Computed values

Q: What does PW6B95-D3(BJ)//ωB97X-D3(BJ) give for the gas-phase reaction C6H5NH2 + Si(OCH3)(OSiH3)3 → CH3OH + Si(OSiH3)3(NHC6H5) (second reactant: a molecular model of a methoxy group; surface modeled: silica) (remark: not checked against measurements)?
A: The Δ_rH(298 K) is 36.5 kJ/mol.